Computed values

- orthorhombic Ni2PdRuB2 (Fmm2, #42): DFT (PBEsol) volume 10 Å³ per atom
- orthorhombic FeZrH (Pmma, #51): rVV10 density of states within about 0.2 eV of the Fermi level 0.412 states/eV per atom, spin polarisation near the Fermi level 59.48 %, largest spin moment on one atom 1.135 μB, magnetocrystalline anisotropy (positive for an easy axis) -0.009 meV/atom, magnetocrystalline anisotropy per volume (positive for an easy axis) -0.120 MJ/m³, orbital moment of the most magnetic element 0.031 μB
- CdHg3Se2Te2 (Cmm2): PET-MAD-S 1.6+D3(BJ) (machine-learned potential) lowest optical phonon at the zone centre (negative if imaginary) 12.79 cm⁻¹
- monoclinic Al3Ag2Y2 (C2/m, #12): PET-OMat-S (machine-learned potential) formation energy -0.4 eV per atom
- orthorhombic calcium scandium oxide (CaSc2O4) (Pnma, #62), +4.5% axial strain along [010] at fixed cross-section: DFT (PBEsol) hole mass (harmonic mean over directions) 1.705 m_e, uniaxial stress, positive in tension 13.57 GPa
- triclinic Al4NP2Sb (P1, #1): DFT (PBEsol) theoretical band gap 0.0 eV
- C24H12Cl4N4O2S8 (P-1), at 1.5 GPa: DFT-LDA density of states within about 0.4 eV of the Fermi level 0.072 states/eV per atom
- orthorhombic Ti5ZrS8 (Cmmm, #65), uniaxially strained by -3% along [001]: r2SCAN meta-GGA lattice constant a 7.131 Å, lattice constant b 9.756 Å, lattice constant c 6.825 Å, density 4.106 g/cm³, mean distance to the nearest neighbour 2.443 Å, shortest distance from Ti to its first shell of neighbours 2.415 Å
- hexagonal Ga4Se3S (P63mc, #186), pressure: 3 GPa: AK13 mean electron effective mass 0.55 electron masses
- rock-salt strontium monoxide (Fm-3m, #225): DD-r²SCANH theoretical band gap 5.9 eV [experiment: band gap = 6.0 eV (NaCl type, approximate)]
- hexagonal Bi2Mn6P (P-62m, #189), ferromagnetically ordered: r2SCAN meta-GGA (remark: doubtful: it relaxed to a cell whose proportions differ from the given one's by over 8%) formation energy 0.0 eV per atom
- hcp elemental iron (P63/mmc, #194), uniaxially strained by +1% along [1-100]: TM density of states within about 0.2 eV of the Fermi level 1.209 states/eV per atom, mean Fermi velocity 3.565 10⁵ m/s, energy relative to the unstrained cell 1.618 meV/atom, uniaxial stress, positive in tension 5.102 GPa
- monoclinic Ti2ZrCaO7 (C2, #5): MACE-MPA-0+D3(BJ) (machine-learned potential) formation energy -3.4 eV per atom [experiment: Ti2ZrCaO7 (zirconolite, C2/c): formation enthalpy = -3713.8 kJ/mol (298.15 K, oxide melt solution calorimetry)]
- tetragonal InAlPt6 (I4/mmm, #139): DFT (PBEsol) volume 15 Å³ per atom
- GeSeTe (P1): rev-vdW-DF2 volume 29 Å³ per atom
- Ce2O2Cl5 (Cmmm): HSE06 hybrid DFT theoretical band gap 0.0 eV
- orthorhombic SnIn3Au2Pd2 (Pmm2, #25): DFT (PBEsol) theoretical band gap 0.0 eV
- InB3NP3 (Pm), at 6 GPa: HSE06 hybrid DFT density of states within about 0.2 eV of the Fermi level 0.128 states/eV per atom
- In2AlAs2Sb (P-3m1), -0.5% biaxial strain in the (0001) plane: r2SCAN meta-GGA strain normal to the (0001) plane 0.486 %
- orthorhombic AlRbS2 (Immm, #71): r2SCAN meta-GGA mean electron effective mass 0.35 electron masses
- Fe2TeS6 (P42/mnm): optB88-vdW theoretical band gap 0.0 eV
- tetragonal Ni5Pt2Co (I4/mmm, #139): r2SCAN meta-GGA density of states within about 0.2 eV of the Fermi level 0.997 states/eV per atom, spin polarisation near the Fermi level -65.40 %, largest spin moment on one atom 2.112 μB
- cubic Co3Al (Pm-3m, #221), (001)-plane biaxial strain: +1.5%: HLE17 net magnetic moment 1.1 μB per atom
- orthorhombic Lu2S2Te (Immm, #71): DFT (PBEsol) lowest optical phonon at the zone centre (negative if imaginary) 34.28 cm⁻¹, mean electronic relative permittivity 7.772, long-wavelength refractive index (mean over directions) 2.788
- tetragonal Yb4Sb2O (I4/mmm, #139): r²SCAN+D4 (remark: 4f levels left out) hole mass (harmonic mean over directions) 0.234 m_e, median energy of the optical transitions 3.981 eV
- Hg2PoTe (P4/mmm), +3% uniaxial strain along [110], other dimensions held: DFT-LDA lowest optical phonon at the zone centre (negative if imaginary) 14.41 cm⁻¹
- Te (R-3), at 2 GPa: HSE06 hybrid DFT theoretical band gap 0.8 eV [experiment: Te (P3121) at ambient pressure: band gap = 0.33 eV (0 K)]
- tetragonal Zn4NiPt5 (P4/mmm, #123): MACE-MPA-0 (machine-learned potential) volume 14 Å³ per atom
- orthorhombic Tl2GeClBr3 (Immm, #71): DFT (PBEsol) lowest optical phonon at the zone centre (negative if imaginary) -28.88 cm⁻¹, reflectance at 589 nm 25.65 %, refractive index at 589 nm 2.996, extinction coefficient at 193 nm 1.514, onset of strong absorption (10 per μm) 1.698 eV
- In3GaAl2Sb5P (Cm): DFT (PBEsol) median energy of the optical transitions 2.857 eV
- tetragonal K2SeF2Cl4 (I4/mmm, #139): WC mean electron effective mass 0.86 electron masses
- trigonal PtFe2Mn3 (P3m1, #156): DFT (PBEsol) (remark: not the ground state; doubtful) formation energy 0.1 eV per atom